Q: What does DFT (r2SCAN) give for orthorhombic Cd1 Cu2 O4 Si1 (space group Pmn21, #31)?
A: The ρ_calc is 5.789 g/cc, the average nearest-neighbor distance is 1.794 Å, the a-axis length is 6.457 Å, the cell length b is 5.222 Å, the c lattice constant is 5.641 Å and the mean Cd–neighbor distance (3 nearest neighbors) is 2.219 Å.

Q: What does DFT (r2SCAN) give for Au4LiPd2 (space group Immm)?
A: The ρ_calc is 14.82 g/cc, the average nearest-neighbor distance is 2.799 Å, the a-axis length is 2.819 Å, the cell length b is 3.998 Å, the c lattice constant is 20.03 Å and the mean Li–neighbor distance (12 nearest neighbors) is 2.811 Å.